DFT results

formula  case  functional  remark  trap energy E_T − E_V for the +2/0 transition, with respect to the a-Al2O3 valence band [eV]
a-Al2O3/a-SiO2 interface with a nearby oxygen vacancy  5.2 Å into the amorphous Al2O3 from interface 1  r2SCAN meta-GGA  one site in one model; the glass itself may hold the carrier; includes a wider rearrangement of the stack; the carrier is trapped on other atoms nearby; a lower structure may be missing; the same calculation in HSE06 missed its lab check  3.64